At the HSE06 level, Na<sub>6</sub>K<sub>3</sub>AsP<sub>2</sub> (No. 71) (remark: doubtful: it includes the strain energy of another functional's geometry) shows a mixing enthalpy with respect to Fm-3m KNa<sub>2</sub>P and Fm-3m KNa<sub>2</sub>As of 1.328 meV/atom.